DFT results

Within LAK on r2SCAN geometries, an O atom (bonded to 1 In, 1 Ga and 1 Zn at 1.87 to 2.10 Å) in InGaZnO4 in the amorphous phase (defect-free, quenched sample 4) (remark: such values missed their lab check; a learned potential made the glass) is found to have a quadrupole coupling C_Q of ¹⁷O of 4.07 MHz.

the reaction of adsorbed Zn(C2H5)2F with adsorbed MoF4 to form adsorbed Mo(C2H5)F4 and Zn(C2H5)F on Mo(110) was studied in r2SCAN+rVV10//rev-vdW-DF2 (remark: the same calculation in rev-vdW-DF2 missed its lab check; a bond is so stretched that an adsorbate may be little more than its pieces; the barrier may be far too high, as the path may not begin at the reactant's lowest pose; only an estimate, as no saddle converged), where its activation barrier from the separately adsorbed reactants equals 1.15 eV.

The C–As complex (C_Si–As_Si) in low quartz (SiO2) (charge 0, spin 1/2, about C1 symmetry, nucleus: As with 4 O at 1.73 to 1.90 Å, part of the defect and with the most spin) was studied in HSE06 (remark: this charge is never the stable one; the isotropic part lacks core polarization; in a test radical the isotropic part was over 25% off the all-electron value), where its principal ⁷⁵As hyperfine value (smallest in size) equals 3772 MHz, its principal ⁷⁵As hyperfine value (middle in size) equals 3820 MHz and its principal ⁷⁵As hyperfine value (largest in size) equals 4058 MHz.

Within PBEsol + Boltzmann transport with a constant mean free path, β-Sr2GeN2 (r2SCAN structure, axes a < b < c) (remark: the same calculation in r2SCAN missed its lab check; its Fermi surface is small, so slight doping could change this greatly; the mean Hall coefficient's sign depends on the scattering that is assumed; so anisotropic that a polycrystal's value can lie far from the mean) is found to have an ordinary weak-field Hall coefficient at 295 K (negative if electron-like) (field along a) of 108 ×10⁻¹⁰ m³/C, an ordinary weak-field Hall coefficient at 295 K (negative if electron-like) (field along b) of 33.4 ×10⁻¹⁰ m³/C, an ordinary weak-field Hall coefficient at 295 K (negative if electron-like) (field along c) of -435 ×10⁻¹⁰ m³/C and an ordinary weak-field Hall coefficient at 295 K (negative if electron-like) (averaged over directions) of -97.9 ×10⁻¹⁰ m³/C.

the aqueous equilibrium [Al(C2O4)2(H2O)2]⁻ + C2O4²⁻ ⇌ [Al(C2O4)3]³⁻ + 2 H2O (ligand, in any protonation state: oxalate) was studied in ωB97M-V/SMD//B3LYP-D4 with 12 explicit outer waters (remark: this method missed its lab check; the method's mean absolute error on like measurements is 1.8 log units), where its log10 of the binding constant at 25 °C equals 3.5 and its standard Gibbs energy of reaction at 25 °C equals -20.2 kJ/mol.

the aqueous cleavage of the Ge-O bond of Ge(OH)3-OSiH3 (a cluster model of SiGe's oxide) by HCl (3 further explicit waters, etchant at 1 mol/L, its parts already together, associative path) was studied in LC-ωPBE-D3(BJ)/SMD//B3LYP-D4 (remark: this method missed its lab check), where its Gibbs energy of the product complex relative to the separated reactants (25 °C) equals 16.5 kJ/mol.

Within ωB97M(2)//PBE0-D3(BJ), the gas-phase reaction MoCp2H2 + H2 → MoCpH3 + CpH (remark: not checked against measurements; the saddle lies below the separated products; the products need a change of spin; oxidative addition wasn't searched) is found to have an activation enthalpy at 298 K (one step, from separated reactants) of 227.8 kJ/mol.

Within rev-vdW-DF2//r2SCAN+rVV10, the reaction Mo(MeCp)(CO)2(NO) → O* + C8H7MoNO2* (Mo(MeCp)(CO)2(NO) = dicarbonyl(methylcyclopentadienyl)(nitrosyl)molybdenum) at a full inhibitor layer of acetylacetone (enol) (bound by Hacac → C5H7O2* + ½ H2; 3.4 per nm²) on clean TiN(100) surface (1.78 nm² cell) (remark: not checked against measurements; a product has no bond to the surface, and might desorb; its electronic state is in doubt) is found to have a reaction energy (from the separated reactants to the adsorbed products) of -0.77 eV.